Simulation summary

When a (100)-oriented FeCuSr2O3S surface in P4/nmm (7.7-Å-thick slab) is calculated with HSE03 (remark: doubtful: a reported test of magnetic order or of stability may not show what is said of it), the calculated band gap is 1.2 eV.

We ran r2SCAN on a neutral B vacancy in Ni7B3 in P63mc (40-atom cell) and found that its mean outward shift of the defect site's first shell of neighbours is -0.036 Å and its largest shift of a host atom is 0.105 Å.

When substitutional Li on the Pd site in CsCl-type PdMn (1 of 16 replaced) is calculated with PBEsol+DMFT, the largest lasting moment of a d shell in the paramagnet is 3.899 μB and the largest instantaneous moment of a d shell is 3.984 μB.

We ran r2SCAN+SOC on Al2GaPSb2 in Imm2 and found that its hole mass (harmonic mean over directions) is 0.181 m_e.

We ran SevenNet-l3i5+D3(BJ) (machine-learned potential) on a (100)-oriented CaBaAsF surface in P4/nmm (9.4-Å-thick slab) and found that its surface energy is 0.5 J/m².

We ran r2SCAN on a (100) film of Au3InGaSb (about 8 Å thick (on the ordered crystal's own axes)) and found that its calculated band gap is 0.0 eV.

We ran LDA on Pb3Zr5Sb in P6_3/mcm and found that its density of states within about 0.4 eV of the Fermi level is 0.532 states/eV per atom.

When GeSi4C4Sn in I-4 is calculated with HSE06, the calculated widest gap near the Fermi level is 1.744 eV and the calculated gap between filled and empty levels is 1.744 eV.

When Rh substituting for Nb in Nb3Se4 in P63/m (16.7% Rh) is calculated with BEEF-vdW, the density of states within about 0.4 eV of the Fermi level is 0.512 states/eV per atom.

When a neutral Si vacancy (site 1 of 8) in NiTi5Zr2Si8 in Pm (32-atom supercell) is calculated with LDA, the density of states within about 0.4 eV of the Fermi level is 0.603 states/eV per atom.

We ran HSE06 on a neutral B interstitial in NaBH3 in P-1 (60-atom cell, from the pure elements) and found that its defect formation energy is 3.1 eV.

We ran PBEsol on Sc4Y2As3Te3 in P-1 and found that its density of states within about 0.4 eV of the Fermi level is 0.434 states/eV per atom and its energy of mixing from Sc2AsTe and Y2AsTe in the R-3m structure is 14.36 meV/atom.

When Al2CoTeO8 in Cmmm is calculated with PBEsol, the lowest optical phonon at the zone centre (negative if imaginary) is 148.9 cm⁻¹.

When NiNb4As in P4/mcc is calculated with MACE-MPA-0 (machine-learned potential), the volume is 16 Å³ per atom.

When substitutional Fe on the Ni site in NiTi2B2 in P4/mbm (1 of 8 replaced) is calculated with BEEF-vdW, the density of states within about 0.4 eV of the Fermi level is 0.622 states/eV per atom.

When the (110) surface of Sr2PtH6 in Cmce (5.1 Å film) is calculated with N12-SX, the calculated band gap is 3.4 eV.